Simulation summary

| Compound | Space group | Theory | Result |
|---|---|---|---|
| intermetallic Fe2Co3Ir2 | C2/m, monoclinic | r2SCAN | cell volume per atom 12.3 Å^3/atom |
| Ca2CeHfN4 (calcium cerium hafnium nitride) | P2/m, monoclinic | r²SCAN shifted to the HSE06 gap | long-wavelength refractive index 2.76; high-frequency dielectric constant ε∞ 7.63; n at 589 nm 3.24; birefringence in the long-wavelength limit 0.277; Δn(589 nm) 0.453; direct absorption onset at α = 1 μm⁻¹ 1.89 eV |
| Ni8GaGe2 (nickel gallium germanide) | Immm, orthorhombic | r2SCAN | K0 190 GPa |
| intermetallic LaCo3Zn2 | P6/mmm, hexagonal | r2SCAN | Im ε_inter at ħω = 3 eV 13; Im ε_inter at ħω = 5 eV 6.8 |
| C3H4N6O4 | Pna21, orthorhombic | r²SCAN+rVV10 shifted to the HSE06 gap | long-wavelength refractive index 2.03; high-frequency dielectric constant ε∞ 4.14; n at 589 nm 2.37; birefringence in the long-wavelength limit 0.196; Δn(589 nm) 0.499; direct absorption onset at α = 1 μm⁻¹ 2.55 eV |
| BiSb (bismuth antimonide) | R-3m, rhombohedral | r²SCAN+rVV10 | EFG tensor eigenvalue Vzz for Bi -10.3 ×10²¹ V/m²; Bi quadrupolar asymmetry parameter ηQ 0.00; magnitude of the Bi quadrupole coupling constant 105 MHz; highest ν_NQR(Bi) 17.5 MHz; EFG tensor eigenvalue Vzz for Sb -4.57 ×10²¹ V/m²; Sb quadrupolar asymmetry parameter ηQ 0.00 |
| NiPtF6 (nickel platinum fluoride) | P-31c, trigonal | HSE06 | computed smallest direct gap 4.28 eV; computed band gap with SOC 4.02 eV |
| Ba2Pd6AuP (barium palladium gold phosphide) | C2/m, monoclinic | r2SCAN | N_5d(EF) of Ba in states/(eV·Ba atom) 0.15; N_4d(EF) of Pd in states/(eV·Pd atom) 0.21; N_5d(EF) of Au in states/(eV·Au atom) 0.079; N_3p(EF) of P in states/(eV·P atom) 0.55 |
| intermetallic SrCa5Mg3 | P63/mcm, hexagonal | r2SCAN | EFG tensor eigenvalue Vzz for Sr 4.78 ×10²¹ V/m²; Sr quadrupolar asymmetry parameter ηQ 0.00; magnitude of the Sr quadrupole coupling constant 35.3 MHz; highest ν_NQR(Sr) 5.88 MHz; EFG tensor eigenvalue Vzz for Mg 0.86 ×10²¹ V/m²; Mg quadrupolar asymmetry parameter ηQ 0.08 |
| AcNiRuO6 (actinium nickel ruthenium oxide) | P312, trigonal | r²SCAN+U | number of electrons in occupied 3d states per Ni atom 7.9; mean energy of the filled nickel 3d states measured from the valence band edge -4.20 eV; number of electrons in occupied 6d states per Ac atom 0.9; mean energy of the filled actinium 6d states measured from the valence band edge -3.57 eV; number of electrons in occupied 5f states per Ac atom 0.4; mean energy of the filled actinium 5f states measured from the valence band edge -2.90 eV |
| intermetallic SrIr2Sn2 | I4/mmm, tetragonal | r2SCAN | unscreened plasma energy of the conduction electrons 3.84 eV; lowest of the three principal unscreened plasma energies 3.29 eV; ħω of the lowest plasmon 12.48 eV; opaque-surface solar absorptance α_sol 50 %; light transmittance τv of a 10 nm layer 34 %; hyperbolic spectral bandwidth Δ(ħω) 0.00 eV |
| intermetallic BaPdPtGa3 | Cmcm, orthorhombic | r2SCAN | computed band gap with SOC 0.00 eV |
| ordered Mg0.75Zn0.25 | Cmcm, orthorhombic | r2SCAN | hyperbolic spectral bandwidth Δ(ħω) 0.00 eV; interband ε2 averaged over 800–2500 nm 75 |
| intermetallic Ba6Rh2Ag | P-31m, trigonal | r2SCAN | K0 17 GPa |
| PuTiF7 (plutonium titanium fluoride) | P21, monoclinic | r²SCAN shifted to the HSE06 gap | long-wavelength refractive index 1.72; high-frequency dielectric constant ε∞ 2.95; n at 589 nm 1.98; birefringence in the long-wavelength limit 0.074; Δn(589 nm) 0.252; direct absorption onset at α = 1 μm⁻¹ 2.25 eV |
| double hexagonal close-packed Ce | P63/mmc, hexagonal | r2SCAN | avg. Bader vol. (Ce) 25.8 Å3 |
| skutterudite CoAs3 | - | r2SCAN | avg. Bader vol. (Co) 11.4 Å3; avg. Bader vol. (As) 19.1 Å3 |
| Pb(SCN)Cl | Pnma, orthorhombic | r2SCAN | avg. Bader vol. (Pb) 23.0 Å3; avg. Bader vol. (C) 10.9 Å3; avg. Bader vol. (N) 18.3 Å3; avg. Bader vol. (S) 25.2 Å3; avg. Bader vol. (Cl) 28.1 Å3 |
| C6H6BFO2 | P21/c, monoclinic | HSE06 | computed smallest direct gap 4.87 eV; computed band gap with SOC 4.85 eV |
| Ga2Po5 | I4/m, tetragonal | HSE06 | computed band gap 1.01 eV |
| YSc2NiCu2Al3 | Amm2, orthorhombic | r2SCAN | single-crystal elastic constant C44 46.0 GPa; single-crystal elastic constant C55 79.5 GPa; single-crystal elastic constant C66 59.7 GPa |
| Sc3GeN | Cmcm, orthorhombic | r2SCAN | DOS(EF) 0.62 per eV per atom |
| Li6CuF8 (lithium copper fluoride) | I4/mmm, tetragonal | r2SCAN | spontaneous magnetization 0.086 T |
| Y2PtSi3 (yttrium platinum silicide) | Fmmm, orthorhombic | r2SCAN | Im ε_inter at ħω = 0.5 eV 21; Im ε_inter at ħω = 0.75 eV 17; Im ε_inter at ħω = 1 eV 16; Im ε_inter at ħω = 1.25 eV 13; Im ε_inter at ħω = 1.5 eV 12; Im ε_inter at ħω = 2 eV 20 |